{"formula": "sapphire (Al₂O₃)", "case": "Mg-H pair (Mg(Al)–Hᵢ), charge +2, spin 1, about C1 symmetry, nucleus: Mg with 6 O at 1.89 to 2.18 Å, part of the defect, 3.32 Å from the atom with the most spin", "xc": "PBEsol on HSE06 geometries", "magnesium-25 quadrupole coupling constant eQV_zz/h [MHz]": 11.4, "site spin magnetisation (Voronoi-cell integration) [electrons]": 0.000}
{"formula": "B1 MgO", "case": "H-H pair (Hᵢ–Hᵢ), charge -1, spin 1/2, about D2h symmetry, nucleus: Mg with 6 O at 2.05 to 2.12 Å, 3.88 Å from the atom with the most spin, mean of 4 alike", "xc": "PBEsol on HSE06 geometries", "remark": "this charge is never the stable one", "magnesium-25 quadrupole coupling constant eQV_zz/h [MHz]": -1.74, "site spin magnetisation (Voronoi-cell integration) [electrons]": 0.002}
{"formula": "α-quartz SiO2", "sg": "P3221", "case": "Mg on Si's site, charge -1, spin 1/2, about C1 symmetry, nucleus: Mg with 4 O at 1.84 to 2.01 Å, part of the defect, 2.01 Å from the atom with the most spin", "xc": "r²SCAN on HSE06 geometries", "remark": "HSE06, which gave the structure, may spread the hole too far", "magnesium-25 quadrupole coupling constant eQV_zz/h [MHz]": 17.0, "site spin magnetisation (Voronoi-cell integration) [electrons]": -0.008}
{"formula": "baddeleyite-type HfO₂", "case": "Mg-vacancy pair (Mg(Hf)–Vac(O)), charge +1, spin 1/2, on the O site with 3 Hf at a mean 2.08 Å, about C1 symmetry, nucleus: Mg with 6 O at 2.07 to 2.18 Å, part of the defect, 2.18 Å from the atom with the most spin", "xc": "DFT-HSE06", "remark": "this charge is never the stable one", "magnesium-25 quadrupole coupling constant eQV_zz/h [MHz]": -8.59, "η": 0.74, "site spin magnetisation (Voronoi-cell integration) [electrons]": -0.003, "s-orbital spin population in the atom's PAW sphere [electrons]": -0.001, "Np↑ − Np↓ in the atom's PAW sphere [electrons]": -0.001}
{"formula": "bixbyite In₂O₃", "case": "Mg-vacancy pair (Mg(In)–Vac(O)), charge +2, spin 1/2, on the In site with 6 O at a mean 2.19 Å, about C1 symmetry, nucleus: Mg with 5 O at 1.99 to 2.10 Å, part of the defect, 2.03 Å from the atom with the most spin", "xc": "DD-PBE0 on HSE06 geometries", "magnesium-25 quadrupole coupling constant eQV_zz/h [MHz]": 12.2, "site spin magnetisation (Voronoi-cell integration) [electrons]": -0.009}
{"formula": "beta-Si₃N₄", "case": "Mg-H pair (Mg(Si)–Hᵢ), charge 0, spin 1/2, about Cs symmetry, nucleus: Mg with 4 N at 1.92 to 2.07 Å and 1 H at 2.12 Å, part of the defect, 1.94 Å from the atom with the most spin", "xc": "r²SCAN on HSE06 geometries", "magnesium-25 quadrupole coupling constant eQV_zz/h [MHz]": 16.8, "site spin magnetisation (Voronoi-cell integration) [electrons]": -0.002}
{"formula": "wurtzite ZnO", "sg": "P63mc", "case": "Mg on Zn's site next to a vacancy of Zn, charge +1, spin 3/2, about Cs symmetry, nucleus: Mg with 4 O at 1.92 to 1.98 Å, part of the defect, 4.74 Å from the atom with the most spin", "xc": "PBEsol on HSE06 geometries", "magnesium-25 quadrupole coupling constant eQV_zz/h [MHz]": -4.17, "site spin magnetisation (Voronoi-cell integration) [electrons]": 0.000}
{"formula": "InGaZnO₄", "sg": "No. 10", "case": "Mg-O pair (Mg(Zn)–Oᵢ), Ga and Zn ordered in rows, charge +1, spin 1/2, about Cs symmetry, nucleus: Mg with 6 O at 1.97 to 2.13 Å, part of the defect, 2.12 Å from the atom with the most spin", "xc": "DFT-HSE06", "magnesium-25 quadrupole coupling constant eQV_zz/h [MHz]": 4.75, "η": 0.83, "site spin magnetisation (Voronoi-cell integration) [electrons]": -0.004, "s-orbital spin population in the atom's PAW sphere [electrons]": -0.001, "Np↑ − Np↓ in the atom's PAW sphere [electrons]": -0.002}